Calculated properties

At the HSE03 level, Zr2HfCu2S8 in C2/m, #12 shows a calculated energy band gap of 0.00 eV.